We ran r²SCAN with spin–orbit coupling on AsCaO3 (space group P1) and found that its valence spin splitting is 0.00 meV, its conduction spin splitting is 0.00 meV and its conduction spin splitting coefficient α is 0.06 eV Å. When NpO6Pa (space group I4/mmm) is calculated with r²SCAN with spin–orbit coupling, the valence spin splitting is 0.00 meV, the valence spin splitting coefficient α is 0.00 eV Å, the conduction spin splitting is 0.00 meV and the conduction spin splitting coefficient α is 0.00 eV Å. When Mg2(AsO4)F (space group Cc) is calculated with r²SCAN with spin–orbit coupling, the valence spin splitting is 0.00 meV and the conduction spin splitting is 0.00 meV. When C17H14N2O (space group P-1) is calculated with r²SCAN with spin–orbit coupling, the valence spin splitting is 0.00 meV, the valence spin splitting coefficient α is 0.00 eV Å, the conduction spin splitting is 0.00 meV and the conduction spin splitting coefficient α is 0.00 eV Å. We ran r²SCAN with spin–orbit coupling on Cs2SnF6 (space group P-3m1) and found that its valence spin splitting is 0.00 meV, its valence spin splitting coefficient α is 0.00 eV Å, its conduction spin splitting is 0.00 meV and its conduction spin splitting coefficient α is 0.00 eV Å. When pseudobrookite-type Al2O5Ti is calculated with r²SCAN with spin–orbit coupling, the valence spin splitting is 0.00 meV, the valence spin splitting coefficient α is 0.00 eV Å, the conduction spin splitting is 0.00 meV and the conduction spin splitting coefficient α is 0.00 eV Å. We ran r²SCAN with spin–orbit coupling on F4Hf (space group P2_1/c) and found that its valence spin splitting is 0.00 meV, its valence spin splitting coefficient α is 0.00 eV Å, its conduction spin splitting is 0.00 meV and its conduction spin splitting coefficient α is 0.00 eV Å. When Rb2Se4W (space group Pnma) is calculated with r²SCAN with spin–orbit coupling, the valence spin splitting is 0.00 meV, the valence spin splitting coefficient α is 0.00 eV Å, the conduction spin splitting is 0.00 meV and the conduction spin splitting coefficient α is 0.00 eV Å. We ran r²SCAN with spin–orbit coupling on RbPbAs (space group P3m1) and found that its valence spin splitting is 140 meV, its conduction spin splitting is 310 meV and its conduction spin splitting coefficient α is 2.3 eV Å. We ran r²SCAN with spin–orbit coupling on K2O7P2Sr (space group P2_1/c) and found that its valence spin splitting is 0.00 meV, its valence spin splitting coefficient α is 0.00 eV Å, its conduction spin splitting is 0.00 meV and its conduction spin splitting coefficient α is 0.00 eV Å. We ran r²SCAN with spin–orbit coupling on F3Fr2Tl (space group Cmcm) and found that its valence spin splitting is 0.00 meV, its valence spin splitting coefficient α is 0.00 eV Å, its conduction spin splitting is 0.00 meV and its conduction spin splitting coefficient α is 0.00 eV Å. We ran r²SCAN with spin–orbit coupling on BiCl6InNa2 (space group R3) and found that its valence spin splitting is 6 meV, its valence spin splitting coefficient α is 0.11 eV Å, its conduction spin splitting is 100 meV and its conduction spin splitting coefficient α is 0.48 eV Å. When C12H14O4Zn (space group Cc) is calculated with r²SCAN with spin–orbit coupling, the valence spin splitting is 0.00 meV and the conduction spin splitting is 0.00 meV. We ran r²SCAN with spin–orbit coupling on SrCa2Sb2 (space group P-3m1) and found that its valence spin splitting is 0.00 meV, its valence spin splitting coefficient α is 0.00 eV Å, its conduction spin splitting is 0.00 meV and its conduction spin splitting coefficient α is 0.00 eV Å. We ran r²SCAN with spin–orbit coupling on H4N4 (space group Pmna) and found that its valence spin splitting is 0.00 meV, its valence spin splitting coefficient α is 0.00 eV Å, its conduction spin splitting is 0.00 meV and its conduction spin splitting coefficient α is 0.00 eV Å. When O3Tl4 (space group P2_1/m) is calculated with r²SCAN with spin–orbit coupling, the valence spin splitting is 0.00 meV, the valence spin splitting coefficient α is 0.00 eV Å, the conduction spin splitting is 0.00 meV and the conduction spin splitting coefficient α is 0.00 eV Å.